First-principles data

Cs2Pd2PtSe4 in Fmmm was studied in DFT (LDA), where its energy of mixing ΔE_mix (reference states: Cs2Pd3Se4 and Cs2Pt3Se4, both in space group Fmmm) equals -2.783 meV/atom.